Calculated properties

| Compound | Symmetry | Functional | E_mix (ref. ZnHfO3 and ZnSiO3, both R3c) [meV atom⁻¹] |
|---|---|---|---|
| Zn2HfSiO6 | R3 | RPA@r²SCAN | -4.222 |